DFT results

Formula & Space group & Functional & E$_{f}$ [eV atom⁻¹] \\
\hline
SrFeCmO$_{4}$ & I4mm, no. 107 & r2SCAN+U & -2.81 \\
Hf3Zr3AlSb2 & P-62m & r2SCAN & -0.55 \\
AgSbF4 & I41md & r2SCAN & -1.99 \\
Au3 Ca3 Pd1 & C2/m, no. 12 & r2SCAN & -0.79 \\
L11 NiCu & - & r2SCAN & 0.04 \\
Mg3VNi2 & Fd-3m & r2SCAN & -0.15 \\
TiCo4Al3 & I4/mmm & r2SCAN & -0.56 \\
Ag1 Bi2 & C2/m, no. 12 & r2SCAN+rVV10 & 0.13 \\
Bi4 Pd5 & C2/m, no. 12 & r2SCAN & -0.21 \\
Ca1 P1 S4 Tl1 & P2$_{1}$/m, no. 11 & r2SCAN+rVV10 & -1.06 \\
Ba3 Ga1 In1 & Cmcm, no. 63 & r2SCAN+rVV10 & -0.39 \\
N2 Nb1 Ti4 & R-3m, no. 166 & r2SCAN & -1.17 \\
K1 S1 Tl1 & P2$_{1}$/m, no. 11 & r2SCAN+rVV10 & -0.88 \\
C15H12O2S & P-1 & r2SCAN+rVV10 & -0.08 \\
F6 Hf1 Pd1 & R-3, no. 148 & r2SCAN & -3.04 \\
Ag8 Sr1 Zn4 & I4/mmm, no. 139 & r2SCAN & -0.14 \\
C$_{7}$H$_{8}$BrNO$_{2}$S & P2$_{1}$/c, no. 14 & r2SCAN+rVV10 & -0.22 \\
La2 Nd1 O4 Pr1 Se3 & Amm2, no. 38 & r2SCAN & -3.07 \\
barium tellurite (BaTeO$_{3}$) & Pnma, no. 62 & r2SCAN & -2.09 \\
C$_{10}$H$_{11}$N$_{3}$OS & P-1, no. 2 & r2SCAN+rVV10 & -0.05 \\
MgCrV(PO4)2F2 & P-1 & r2SCAN+U & -2.75 \\
Cl6 Fr2 S1 & Fm-3m, no. 225 & r2SCAN+rVV10 & -1.28 \\
B1 Mg2 & R-3m, no. 166 & r2SCAN & -0.07 \\
Cu3 La2 Ni1 & Pmm2, no. 25 & r2SCAN & -0.21 \\
K2AgYCl6 & P21/c & r2SCAN+rVV10 & -2.17 \\
HfTa4Mo5 & P4/mmm & r2SCAN & -0.14 \\
Fe6 Pd12 Rh1 & R-3, no. 148 & r2SCAN & -0.10 \\
Ca1 Cs1 P1 Se4 & P2$_{1}$/m, no. 11 & r2SCAN+rVV10 & -1.17 \\
NaBaAs2 & Pnma & r2SCAN+rVV10 & -0.88 \\
H1 Pb1 Y1 & P-6m2, no. 187 & r2SCAN & -0.66 \\
Sr2Cu3Ga5 & P-4m2 & r2SCAN & -0.33 \\
Sr2Mo2O5N & Pmmm & r2SCAN+U & -2.25 \\